compound & case & theory & remark & result \\
\hline
amorphous indium gallium oxide with an atomic In:Ga ratio of 1:5 & O atom (bonded to 3 Ga; 3.16 Å from the defect) at an O vacancy holding one H (charge -1; as H on metal; the missing O was bonded to 1 In and 2 Ga; nearest metals Ga at 1.4 Å, Ga at 1.6 Å, In at 2.4 Å, Ga at 2.9 Å and Ga at 3.4 Å) & DFT (r2SCAN) & not checked against measurements; a learned potential made the glass; metals trap two of the electrons, and in HSE06 such forms are almost never as stable as charge +1; without the cell's charged background, about 0.2 eV higher per unit of positive charge; with the core hole its sign may differ & initial-state chemical shift of the O 1s binding energy from its mean in the defect-free film -0.32 eV; ΔE$_{B}$(O 1s, initial state) with respect to the same site in the defect-free cell -0.29 eV \\
amorphous gallium zinc oxide with an atomic Ga:Zn ratio of 1:1 & O atom (bonded to 1 Ga and 2 Zn; 3.56 Å from the defect) at interstitial H (charge -1; as H on metal; nearest metals Zn at 1.6 Å, Ga at 2.1 Å, Ga at 2.4 Å, Zn at 3.0 Å and Zn at 3.1 Å) & DFT (r2SCAN) & not checked against measurements; a learned potential made the glass; usually not the lowest form at this charge; without the cell's charged background, about 0.2 eV higher per unit of positive charge; with the core hole its sign may differ & initial-state chemical shift of the O 1s binding energy from its mean in the defect-free film -0.53 eV; ΔE$_{B}$(O 1s, initial state) with respect to the same site in the defect-free cell -0.19 eV \\
amorphous mixed oxide of indium, gallium and zinc in the atomic proportions 1:1:4 & O atom (bonded to 2 In and 2 Zn; 3.92 Å from the defect) at interstitial H (charge +1; as a hydroxyl; nearest metals Zn at 2.4 Å, Zn at 2.5 Å, Zn at 2.5 Å, Zn at 2.7 Å and In at 3.2 Å) & DFT (r2SCAN) & not checked against measurements; a learned potential made the glass; without the cell's charged background, about 0.2 eV higher per unit of positive charge; with the core hole its sign may differ & initial-state chemical shift of the O 1s binding energy from its mean in the defect-free film 0.13 eV; ΔE$_{B}$(O 1s, initial state) with respect to the same site in the defect-free cell 0.07 eV \\
amorphous mixed oxide of indium, gallium and zinc in the atomic proportions 3:1:1 & O atom (bonded to 4 In; 2.64 Å from the defect) at an O vacancy holding one H (charge +1; as H on metal; the missing O was bonded to 4 In; nearest metals In at 2.1 Å, In at 2.3 Å, In at 2.3 Å, In at 2.5 Å and In at 3.1 Å) & DFT (r2SCAN) & not checked against measurements; a learned potential made the glass; without the cell's charged background, about 0.2 eV higher per unit of positive charge; with the core hole its sign may differ & initial-state chemical shift of the O 1s binding energy from its mean in the defect-free film -0.27 eV; ΔE$_{B}$(O 1s, initial state) with respect to the same site in the defect-free cell -0.24 eV \\
amorphous mixed oxide of indium, gallium and zinc in the atomic proportions 3:2:1 & O atom (bonded to 1 In and 2 Zn; 3.24 Å from the defect) at an O vacancy (charge +2; the missing O was bonded to 1 In, 1 Ga and 2 Zn; nearest metals Ga at 2.3 Å, Zn at 2.3 Å, Zn at 2.5 Å, In at 2.6 Å and Zn at 3.1 Å) & DFT (r2SCAN) & not checked against measurements; a learned potential made the glass; without the cell's charged background, about 0.2 eV higher per unit of positive charge; with the core hole its sign may differ & initial-state chemical shift of the O 1s binding energy from its mean in the defect-free film 0.04 eV; ΔE$_{B}$(O 1s, initial state) with respect to the same site in the defect-free cell 0.33 eV \\
amorphous mixed oxide of indium, gallium and zinc in the atomic proportions 10:1:1 & O atom (bonded to 2 In and 1 Ga; to 3 In and 1 Ga without the defect; 1.56 Å from the defect) at an O vacancy (charge +2; the missing O was bonded to 2 In and 1 Ga; nearest metals Ga at 1.3 Å, In at 2.4 Å, In at 2.5 Å, Zn at 2.9 Å and In at 3.3 Å) & DFT (r2SCAN) & not checked against measurements; a learned potential made the glass; includes a lasting rearrangement of the glass; without the cell's charged background, about 0.2 eV higher per unit of positive charge; with the core hole its sign may differ & initial-state chemical shift of the O 1s binding energy from its mean in the defect-free film -0.10 eV; ΔE$_{B}$(O 1s, initial state) with respect to the same site in the defect-free cell 0.07 eV \\
amorphous mixed oxide of indium, gallium and zinc in the atomic proportions 2:1:2 & O atom (bonded to 1 Ga and 2 Zn; 3.20 Å from the defect) at interstitial H (charge -1; as a hydroxyl; nearest metals Zn at 2.3 Å, Zn at 2.4 Å, In at 2.4 Å, Zn at 2.5 Å and Ga at 3.3 Å) & DFT (r2SCAN) & not checked against measurements; a learned potential made the glass; it may ionize in a larger cell; metals trap two of the electrons, and in HSE06 such forms are almost never as stable as charge +1; without the cell's charged background, about 0.2 eV higher per unit of positive charge; with the core hole its sign may differ & initial-state chemical shift of the O 1s binding energy from its mean in the defect-free film -0.02 eV; ΔE$_{B}$(O 1s, initial state) with respect to the same site in the defect-free cell 0.08 eV \\
amorphous mixed oxide of indium, gallium and zinc in the atomic proportions 5:1:3 & O atom (bonded to 1 In and 3 Zn; 2.63 Å from the defect) at interstitial H (charge -1; as H on metal; nearest metals In at 1.8 Å, In at 2.0 Å, Zn at 2.5 Å, Zn at 2.7 Å and In at 2.9 Å) & DFT (r2SCAN) & not checked against measurements; a learned potential made the glass; usually not the lowest form at this charge; without the cell's charged background, about 0.2 eV higher per unit of positive charge; with the core hole its sign may differ & initial-state chemical shift of the O 1s binding energy from its mean in the defect-free film -0.35 eV; ΔE$_{B}$(O 1s, initial state) with respect to the same site in the defect-free cell -0.19 eV \\
amorphous In-Ga-Zn oxide (In:Ga:Zn = 2:1:1) & O atom (bonded to 4 In; to 3 In without the defect; 2.67 Å from the defect) at interstitial H (charge -1; as H on metal; nearest metals In at 1.8 Å, In at 2.1 Å, In at 2.8 Å, Ga at 3.1 Å and In at 3.2 Å) & DFT (r2SCAN) & not checked against measurements; a learned potential made the glass; usually not the lowest form at this charge; without the cell's charged background, about 0.2 eV higher per unit of positive charge; with the core hole its sign may differ & initial-state chemical shift of the O 1s binding energy from its mean in the defect-free film -0.26 eV; ΔE$_{B}$(O 1s, initial state) with respect to the same site in the defect-free cell -0.16 eV \\
amorphous mixed oxide of indium, gallium and zinc in the atomic proportions 4:2:3 & O atom (bonded to 2 In and 1 Ga; 3.14 Å from the defect) at an O vacancy (charge 0; the missing O was bonded to 1 In, 1 Ga and 1 Zn; nearest metals Ga at 1.7 Å, Zn at 1.9 Å, In at 2.4 Å, Zn at 3.0 Å and Zn at 3.5 Å) & DFT (r2SCAN) & not checked against measurements; a learned potential made the glass; with the core hole its sign may differ & initial-state chemical shift of the O 1s binding energy from its mean in the defect-free film 0.25 eV; ΔE$_{B}$(O 1s, initial state) with respect to the same site in the defect-free cell 0.07 eV \\
amorphous In-Zn oxide (In:Zn = 1:2) & O atom (bonded to 4 Zn; 3.94 Å from the defect) at interstitial H (charge +1; as a hydroxyl; nearest metals Zn at 2.4 Å, Zn at 2.4 Å, Zn at 2.5 Å, Zn at 2.6 Å and In at 2.8 Å) & DFT (r2SCAN) & not checked against measurements; a learned potential made the glass; without the cell's charged background, about 0.2 eV higher per unit of positive charge; with the core hole its sign may differ & initial-state chemical shift of the O 1s binding energy from its mean in the defect-free film -0.13 eV; ΔE$_{B}$(O 1s, initial state) with respect to the same site in the defect-free cell 0.12 eV \\
amorphous In-Ga-Zn oxide (In:Ga:Zn = 2:3:1) & O atom (bonded to 1 In and 2 Ga; 3.76 Å from the defect) at interstitial H (charge -1; as a hydroxyl; nearest metals Zn at 2.4 Å, In at 2.5 Å, In at 2.5 Å, Ga at 2.7 Å and Ga at 2.7 Å) & DFT (r2SCAN) & not checked against measurements; a learned potential made the glass; metals trap two of the electrons, and in HSE06 such forms are almost never as stable as charge +1; without the cell's charged background, about 0.2 eV higher per unit of positive charge; with the core hole its sign may differ & initial-state chemical shift of the O 1s binding energy from its mean in the defect-free film 0.04 eV; ΔE$_{B}$(O 1s, initial state) with respect to the same site in the defect-free cell 0.00 eV \\
amorphous InGaZnO$_{4}$ generated with a cooling rate of 3 K/ps & O atom (bonded to 2 In and 1 Zn; 3.94 Å from the defect) at an O vacancy (charge +2; the missing O was bonded to 3 Ga; nearest metals Ga at 1.6 Å, Ga at 2.1 Å, Ga at 2.7 Å, Ga at 2.7 Å and In at 3.2 Å) & DFT (r2SCAN) & not checked against measurements; a learned potential made the glass; includes a lasting rearrangement of the glass; without the cell's charged background, about 0.2 eV higher per unit of positive charge; with the core hole its sign may differ & initial-state chemical shift of the O 1s binding energy from its mean in the defect-free film -0.56 eV; ΔE$_{B}$(O 1s, initial state) with respect to the same site in the defect-free cell -0.32 eV \\
amorphous In-Ga oxide (In:Ga = 3:1) & O atom (bonded to 3 In; 1.47 Å from the defect) at interstitial H (charge -1; as a hydroxyl; nearest metals In at 2.3 Å, In at 2.4 Å, In at 2.7 Å, In at 2.9 Å and In at 2.9 Å) & DFT (r2SCAN) & not checked against measurements; a learned potential made the glass; metals trap two of the electrons, and in HSE06 such forms are almost never as stable as charge +1; without the cell's charged background, about 0.2 eV higher per unit of positive charge; with the core hole its sign may differ & initial-state chemical shift of the O 1s binding energy from its mean in the defect-free film -0.35 eV; ΔE$_{B}$(O 1s, initial state) with respect to the same site in the defect-free cell -0.56 eV \\
amorphous indium gallium oxide with an atomic In:Ga ratio of 2:1 & O atom (bonded to 2 In and 1 Ga; 3.58 Å from the defect) at an O vacancy (charge +2; the missing O was bonded to 3 In; nearest metals In at 2.3 Å, In at 2.6 Å, Ga at 2.9 Å, In at 3.3 Å and Ga at 3.4 Å) & DFT (r2SCAN) & not checked against measurements; a learned potential made the glass; without the cell's charged background, about 0.2 eV higher per unit of positive charge; with the core hole its sign may differ & initial-state chemical shift of the O 1s binding energy from its mean in the defect-free film -0.43 eV; ΔE$_{B}$(O 1s, initial state) with respect to the same site in the defect-free cell 0.04 eV \\
amorphous mixed oxide of indium, gallium and zinc in the atomic proportions 2:1:3 & O atom (bonded to 2 In and 1 Zn; 3.11 Å from the defect) at an O vacancy holding one H (charge +1; as H on metal; the missing O was bonded to 1 In and 2 Zn; nearest metals Zn at 1.8 Å, In at 2.0 Å, Zn at 2.6 Å, Zn at 3.4 Å and Zn at 3.4 Å) & DFT (r2SCAN) & not checked against measurements; a learned potential made the glass; without the cell's charged background, about 0.2 eV higher per unit of positive charge; with the core hole its sign may differ & initial-state chemical shift of the O 1s binding energy from its mean in the defect-free film -0.53 eV; ΔE$_{B}$(O 1s, initial state) with respect to the same site in the defect-free cell 0.23 eV \\
amorphous mixed oxide of indium, gallium and zinc in the atomic proportions 4:1:1 & O atom (bonded to 3 In; 3.43 Å from the defect) at an O vacancy with one H 2.5 Å away (charge -1; as H on metal; the missing O was bonded to 4 In; the metals nearest to the vacant site are In at 1.9 Å, In at 2.0 Å, In at 2.0 Å, In at 2.4 Å and In at 3.7 Å) & DFT (r2SCAN) & not checked against measurements; a learned potential made the glass; the structure isn't a minimum in HSE06; it may ionize in a larger cell; metals trap two of the electrons, and in HSE06 such forms are almost never as stable as charge +1; includes a lasting rearrangement of the glass; without the cell's charged background, about 0.2 eV higher per unit of positive charge; with the core hole its sign may differ & initial-state chemical shift of the O 1s binding energy from its mean in the defect-free film -0.18 eV; ΔE$_{B}$(O 1s, initial state) with respect to the same site in the defect-free cell 0.02 eV \\
amorphous Ga-Zn oxide (Ga:Zn = 5:1) & O atom (bonded to 3 Ga; 3.45 Å from the defect) at an O vacancy (charge 0; the missing O was bonded to 3 Ga; nearest metals Ga at 1.5 Å, Ga at 1.6 Å, Ga at 2.3 Å, Ga at 3.4 Å and Ga at 3.4 Å) & DFT (r2SCAN) & not checked against measurements; a learned potential made the glass; with the core hole its sign may differ & initial-state chemical shift of the O 1s binding energy from its mean in the defect-free film -0.60 eV; ΔE$_{B}$(O 1s, initial state) with respect to the same site in the defect-free cell -0.02 eV \\
amorphous In-Ga-Zn oxide (In:Ga:Zn = 1:1:2) & O atom (bonded to 2 In and 2 Zn; 3.34 Å from the defect) at an O vacancy (charge +2; the missing O was bonded to 1 In, 1 Ga and 1 Zn; nearest metals In at 2.2 Å, Ga at 2.3 Å, Zn at 2.4 Å, Zn at 3.2 Å and Zn at 3.3 Å) & DFT (r2SCAN) & not checked against measurements; a learned potential made the glass; without the cell's charged background, about 0.2 eV higher per unit of positive charge; with the core hole its sign may differ & initial-state chemical shift of the O 1s binding energy from its mean in the defect-free film -0.22 eV; ΔE$_{B}$(O 1s, initial state) with respect to the same site in the defect-free cell -0.13 eV \\
amorphous mixed oxide of indium, gallium and zinc in the atomic proportions 1:4:1 & O atom (bonded to 1 In, 1 Ga and 1 Zn; 3.29 Å from the defect) at an O vacancy holding one H (charge -1; as H on metal; the missing O was bonded to 1 In and 2 Ga; nearest metals Ga at 1.8 Å, Ga at 2.0 Å, In at 2.5 Å, Zn at 3.3 Å and Ga at 3.4 Å) & DFT (r2SCAN) & not checked against measurements; a learned potential made the glass; it may ionize in a larger cell; metals trap two of the electrons, and in HSE06 such forms are almost never as stable as charge +1; without the cell's charged background, about 0.2 eV higher per unit of positive charge; with the core hole its sign may differ & initial-state chemical shift of the O 1s binding energy from its mean in the defect-free film -0.83 eV; ΔE$_{B}$(O 1s, initial state) with respect to the same site in the defect-free cell -0.23 eV \\
amorphous gallium zinc oxide with an atomic Ga:Zn ratio of 1:5 & O atom (bonded to 1 Ga and 2 Zn; 3.68 Å from the defect) at an O vacancy (charge +2; the missing O was bonded to 1 Ga and 3 Zn; nearest metals Zn at 2.0 Å, Zn at 2.4 Å, Zn at 2.6 Å, Ga at 2.6 Å and Zn at 3.0 Å) & DFT (r2SCAN) & not checked against measurements; a learned potential made the glass; without the cell's charged background, about 0.2 eV higher per unit of positive charge; with the core hole its sign may differ & initial-state chemical shift of the O 1s binding energy from its mean in the defect-free film -0.05 eV; ΔE$_{B}$(O 1s, initial state) with respect to the same site in the defect-free cell 0.09 eV \\
amorphous gallium zinc oxide with an atomic Ga:Zn ratio of 2:1 & O atom (neighbours Ga at 1.90 Å (which has 4 O), Ga at 1.91 Å (4 O), Ga at 1.93 Å (4 O); 2.78 Å from the defect) at an O vacancy (charge 0; the missing O was bonded to 2 Ga and 1 Zn; nearest metals Ga at 1.7 Å, Zn at 1.7 Å, Ga at 2.4 Å, Ga at 3.2 Å and Ga at 3.5 Å) & DFT (r2SCAN) & not checked against measurements; a learned potential made the glass; with the core hole its sign may differ & initial-state chemical shift of the O 1s binding energy from its mean in the defect-free film 0.87 eV; ΔE$_{B}$(O 1s, initial state) with respect to the same site in the defect-free cell 0.51 eV \\
amorphous mixed oxide of indium, gallium and zinc in the atomic proportions 1:2:1 & O atom (of a hydroxyl; neighbours Ga at 1.85 Å (which has 4 O), Zn at 2.10 Å (4 O), Zn at 2.23 Å (3 O); H at 1.017 Å; 1.02 Å from the defect) at interstitial H (charge -1; as a hydroxyl; nearest metals Ga at 2.2 Å, Zn at 2.4 Å, Zn at 2.5 Å, Ga at 2.5 Å and Zn at 2.6 Å) & DFT (r2SCAN) & not checked against measurements; a learned potential made the glass; metals trap two of the electrons, and in HSE06 such forms are almost never as stable as charge +1; includes a lasting rearrangement of the glass; without the cell's charged background, about 0.2 eV higher per unit of positive charge; with the core hole its sign may differ & initial-state chemical shift of the O 1s binding energy from its mean in the defect-free film 0.26 eV; ΔE$_{B}$(O 1s, initial state) with respect to the same site in the defect-free cell -0.54 eV \\
amorphous indium zinc oxide with an atomic In:Zn ratio of 2:1 & O atom (bonded to 2 In and 2 Zn; 2.94 Å from the defect) at interstitial H (charge +1; as a hydroxyl; nearest metals Zn at 2.3 Å, In at 2.6 Å, In at 2.7 Å, In at 2.8 Å and In at 3.0 Å) & DFT (r2SCAN) & not checked against measurements; a learned potential made the glass; without the cell's charged background, about 0.2 eV higher per unit of positive charge; with the core hole its sign may differ & initial-state chemical shift of the O 1s binding energy from its mean in the defect-free film 0.30 eV; ΔE$_{B}$(O 1s, initial state) with respect to the same site in the defect-free cell 0.16 eV \\
amorphous indium gallium oxide with an atomic In:Ga ratio of 1:1 & O atom (bonded to 2 In and 1 Ga; to 2 In and 2 Ga without the defect; 2.74 Å from the defect) at an O vacancy (charge +2; the missing O was bonded to 3 In and 1 Ga; nearest metals In at 2.3 Å, Ga at 2.4 Å, In at 2.6 Å, In at 2.8 Å and In at 3.8 Å) & DFT (r2SCAN) & not checked against measurements; a learned potential made the glass; without the cell's charged background, about 0.2 eV higher per unit of positive charge; with the core hole its sign may differ & initial-state chemical shift of the O 1s binding energy from its mean in the defect-free film 0.32 eV; ΔE$_{B}$(O 1s, initial state) with respect to the same site in the defect-free cell 0.18 eV \\
amorphous In-Ga-Zn oxide (In:Ga:Zn = 5:1:6) & O atom (bonded to 3 In and 1 Zn; 2.52 Å from the defect) at an O vacancy (charge +2; the missing O was bonded to 3 In; nearest metals In at 2.1 Å, In at 2.3 Å, In at 2.4 Å, In at 3.0 Å and In at 3.2 Å) & DFT (r2SCAN) & not checked against measurements; a learned potential made the glass; without the cell's charged background, about 0.2 eV higher per unit of positive charge; with the core hole its sign may differ & initial-state chemical shift of the O 1s binding energy from its mean in the defect-free film 0.20 eV; ΔE$_{B}$(O 1s, initial state) with respect to the same site in the defect-free cell 0.52 eV \\
amorphous indium zinc oxide with an atomic In:Zn ratio of 1:3 & O atom (bonded to 4 Zn; 2.88 Å from the defect) at interstitial H (charge -1; as a hydroxyl; nearest metals Zn at 2.3 Å, Zn at 2.5 Å, Zn at 2.7 Å, In at 2.7 Å and In at 2.7 Å) & DFT (r2SCAN) & not checked against measurements; a learned potential made the glass; it may ionize in a larger cell; metals trap two of the electrons, and in HSE06 such forms are almost never as stable as charge +1; without the cell's charged background, about 0.2 eV higher per unit of positive charge; with the core hole its sign may differ & initial-state chemical shift of the O 1s binding energy from its mean in the defect-free film -0.18 eV; ΔE$_{B}$(O 1s, initial state) with respect to the same site in the defect-free cell -0.21 eV \\
amorphous In-Zn oxide (In:Zn = 1:5) & O atom (bonded to 1 In and 2 Zn; 3.25 Å from the defect) at an O vacancy (charge +2; the missing O was bonded to 3 In and 1 Zn; nearest metals In at 2.3 Å, In at 2.4 Å, In at 2.7 Å, Zn at 2.8 Å and Zn at 3.2 Å) & DFT (r2SCAN) & not checked against measurements; a learned potential made the glass; without the cell's charged background, about 0.2 eV higher per unit of positive charge; with the core hole its sign may differ & initial-state chemical shift of the O 1s binding energy from its mean in the defect-free film -0.09 eV; ΔE$_{B}$(O 1s, initial state) with respect to the same site in the defect-free cell 0.11 eV \\
amorphous indium zinc oxide with an atomic In:Zn ratio of 5:1 & O atom (bonded to 4 In; 3.37 Å from the defect) at an O vacancy holding two H (charge 0; as two H on metals; the missing O was bonded to 3 In; nearest metals In at 2.0 Å, In at 2.1 Å, In at 2.2 Å, In at 3.3 Å and Zn at 3.3 Å) & DFT (r2SCAN) & not checked against measurements; a learned potential made the glass; with the core hole its sign may differ & initial-state chemical shift of the O 1s binding energy from its mean in the defect-free film 0.24 eV; ΔE$_{B}$(O 1s, initial state) with respect to the same site in the defect-free cell -0.02 eV \\
amorphous In-Ga-Zn oxide (In:Ga:Zn = 1:3:6) & O atom (bonded to 1 Ga and 2 Zn; to 1 In, 1 Ga and 1 Zn without the defect; 1.70 Å from the defect) at an O vacancy (charge +2; the missing O was bonded to 1 Ga and 3 Zn; nearest metals Zn at 2.0 Å, Zn at 2.1 Å, Zn at 2.1 Å, Ga at 2.5 Å and Zn at 3.2 Å) & DFT (r2SCAN) & not checked against measurements; a learned potential made the glass; without the cell's charged background, about 0.2 eV higher per unit of positive charge; with the core hole its sign may differ & initial-state chemical shift of the O 1s binding energy from its mean in the defect-free film 0.10 eV; ΔE$_{B}$(O 1s, initial state) with respect to the same site in the defect-free cell 0.42 eV \\
amorphous indium gallium oxide with an atomic In:Ga ratio of 1:2 & O atom (neighbours Ga at 1.86 Å (which has 4 O), Ga at 1.87 Å (4 O), In at 2.10 Å (4 O)), defect-free quenched configuration #7 & DFT (r2SCAN) & not checked against measurements; a learned potential made the glass & initial-state chemical shift of the O 1s binding energy from its mean in the defect-free film 0.12 eV \\
amorphous mixed oxide of indium, gallium and zinc in the atomic proportions 3:1:2 & O atom (bonded to 3 In and 1 Zn; 3.99 Å from the defect) at an O vacancy (charge +2; the missing O was bonded to 2 In and 1 Zn; nearest metals Zn at 2.2 Å, In at 2.6 Å, In at 2.6 Å, Zn at 2.9 Å and In at 3.1 Å) & DFT (r2SCAN) & not checked against measurements; a learned potential made the glass; without the cell's charged background, about 0.2 eV higher per unit of positive charge; with the core hole its sign may differ & initial-state chemical shift of the O 1s binding energy from its mean in the defect-free film 0.02 eV; ΔE$_{B}$(O 1s, initial state) with respect to the same site in the defect-free cell 0.22 eV \\